First-principles data

We ran r2SCAN ΔSCF on r2SCAN+rVV10 geometries on a C atom (in C2F3O2; bonded to 3 F and C) of reacted CF3COOH (split into C2F3O2 (on Si) and H (on Si)) on p(2×2) asymmetric-dimer reconstruction of clean Si(100) (adsorbed at a surface density of 0.85 × 10¹⁴ per cm²) (remark: not checked against measurements; other products may be lower) and found that its initial-state contribution to the C 1s core-level shift relative to C bonded to 3 F and C in gas-phase CF3COOH is -0.67 eV.
When an O atom (neighbours Zn at 1.90 Å (which has 4 O), In at 2.07 Å (4 O), In at 2.15 Å (5 O); 2.91 Å from the defect) at an O vacancy holding two H (charge 0; as two H on metals; the missing O was bonded to 2 In and 1 Ga; nearest metals Ga at 1.9 Å, In at 2.3 Å, In at 2.3 Å, In at 3.5 Å and Zn at 4.0 Å) in amorphous InGaZnO4 of low density (4.75 g/cm³) is calculated with HSE06 on r2SCAN geometries (remark: such values missed their lab check; a learned potential made the glass), the ¹⁷O C_Q is 5.12 MHz and the quadrupole asymmetry parameter η is 0.76.